## monoclinic Ba4PdAu (C2/c, No. 15)
HSE06 results
remark: doubtful: it includes the strain energy of another functional's geometry
E_f: -0.49 eV/atom

## tetragonal Ru5Co3Ge2Si6 (P4mm, No. 99)
HSE06 results
remark: doubtful
E_f: -0.53 eV/atom

## trigonal Hf6In2N (P-3m1, No. 164)
vdW-DF3-opt2 results
remark: doubtful: it includes the strain energy of another functional's geometry
E_f: -0.55 eV/atom

## trigonal TlCdSbBr6 (P312, No. 149)
rev-vdW-DF2 results
remark: doubtful: it includes the strain energy of another functional's geometry
E_f: -0.95 eV/atom

## Pt3Ni4 (Immm)
WC results
remark: doubtful: it includes the strain energy of another functional's geometry
E_f: -0.07 eV/atom

## tetragonal Cr2Co (I4/mmm, No. 139)
r2SCAN results
E_f: 0.36 eV/atom

## tetragonal MgZr2Sn (I4/mmm, No. 139)
WC results
remark: doubtful: it includes the strain energy of another functional's geometry
E_f: -0.36 eV/atom

## hexagonal SrGa5 (P6/mmm, No. 191)
optB88-vdW results
remark: doubtful: it includes the strain energy of another functional's geometry
E_f: -0.28 eV/atom

## trigonal LaCuS2 (P3m1, No. 156)
PBEsol results
E_f: -1.40 eV/atom

## tetragonal IrPt3 (P4/nmm, No. 129)
optB88-vdW results
remark: doubtful: it includes the strain energy of another functional's geometry
E_f: 0.04 eV/atom

## TaWReS6 (Cm)
vdW-DF2 results
E_f: -0.90 eV/atom

## monoclinic Sb2SeTe2 (C2/m, No. 12), 2D form, 1-layer
r2SCAN+D3(BJ) results
E_f: -0.12 eV/atom

## trigonal Cd2ZnSSe2 (P3m1, No. 156)
HSE06 results
E_f: -0.80 eV/atom

## KAu2AsO4 (I-42m)
SCAN results
remark: doubtful: it includes the strain energy of another functional's geometry
E_f: -0.81 eV/atom

## monoclinic NbMo4WCN5 (Pm, No. 6)
PET-MAD-S 1.6 (machine-learned potential) results
E_f: -0.52 eV/atom

## monoclinic ordered In0.5Al0.5P0.5Sb0.5 (P2_1/m, No. 11)
r2SCAN results
E_f: -0.15 eV/atom